| Compound | Symmetry | Method | Computed bandgap energy [eV] |
|---|---|---|---|
| tetragonal scandium indium sulfide (ScIn3S6) | I41/amd | DD-RSH-CAM with spin-orbit coupling | 2.2 |
| tetragonal RuIn3 intermetallic | P42/mnm | HSE06+D3 | 0.5 |